DFT results

rev-vdW-DF2 gives a nanosheet of ordered Sc2Se0.5S2.5 (remark: doubtful: it includes the strain energy of another functional's geometry) a ΔHf of -1.81 eV per atom. PET-OMat-S+D3(BJ) (machine-learned potential) gives Al12P6As3BiSb2 in P1 a ΔHf of -0.33 eV per atom. TPSS gives B3Al2Sb5 in C2 (remark: doubtful: it includes the strain energy of another functional's geometry) a ΔHf of 0.29 eV per atom. PET-MAD-S 1.6 (machine-learned potential) gives GaAlPSb in P3m1 a ΔHf of -0.30 eV per atom. PET-OMAD-S (machine-learned potential) predicts that In2Ga3AuBi6 in P3m1 has a ΔHf of 0.12 eV per atom. r2SCAN+rVV10 predicts that Si2GeSb4 in P2_1/m (remark: doubtful: it includes the strain energy of another functional's geometry) has a ΔHf of 0.41 eV per atom. PBE gives NbRuCo in Imma (remark: doubtful: it includes the strain energy of another functional's geometry) a ΔHf of -0.09 eV per atom. PBE+U predicts that Ba2GdB16C2 in P4/mmm has a ΔHf of -0.27 eV per atom. LDA gives InLiO in P4/mmm a ΔHf of -1.36 eV per atom. optB88-vdW gives Au4Al5Ga3 in P-42m (P-42m order with 42% unlike pairs) (remark: doubtful: it includes the strain energy of another functional's geometry) a ΔHf of -0.38 eV per atom. r²SCAN gives ordered Ta0.5Nb0.5P in C2 a ΔHf of -1.06 eV per atom. LDA gives V6AlSb in Pm-3 (remark: doubtful: it includes the strain energy of another functional's geometry) a ΔHf of -0.15 eV per atom.